Compound, System, Method, Remark, Result
r-TiO2 (rutile phase), "(001) layer, -1% equibiaxial strain, P42/mnm monodomain, rutile aristotype axes a ≤ b, constant-strain conditions at 0 K", GGA-PBEsol, the same calculation in r2SCAN+rVV10 missed its lab check; functionals disagree over twofold along one direction; undoped rutile TiO2 comes out much too soft, average static permittivity ⟨εs⟩ 410; out-of-plane static dielectric constant 670; static dielectric constant ε0 in the a direction 278; static relative permittivity along the b axis 278; static dielectric constant along c 670
P21/c monoclinic phase of Hf0.5Zr0.5O2 with Mg dopants at 3.12% of cation sites and charge-neutralizing O vacancies at 1.56% of sites, "+2% biaxial strain relative to the polar phase's (001) plane, lowest-energy orientation for this phase, one Zr16Hf15MgO63 SQS cell", r²SCAN+rVV10, not checked against measurements, "mean static relative permittivity at constant strain 18.1; static out-of-plane κ at fixed strain, long and twofold axes in the film plane 20.4; average ion-clamped dielectric constant ε∞ 4.64; smallest principal value of εr^S (static) 15.3; intermediate principal low-frequency dielectric constant at constant strain, ionic plus electronic 18.6; maximum principal value of the clamped static dielectric tensor (constant strain) 20.5"